[r²SCAN+rVV10] GaAs(110) surface with every topmost Ga capped by one OH and every topmost As by one H, surface O atom (bonded to Ga, and to Mo of the adsorbate; 0.1 Å below the adsorbate-free surface's top heavy atom) beside the adsorbed product of the step O-H* + MoO2Cl2 → O-MoO2Cl* + HCl, coverage = 0.74/nm2 (remark: the surface is metastable, as it has a lower form; the product may have lower forms): interatomic distance between bonded O and Ga atoms = 1.88 angstrom, O(surface)-Mo(adsorbate) bond distance = 1.80 angstrom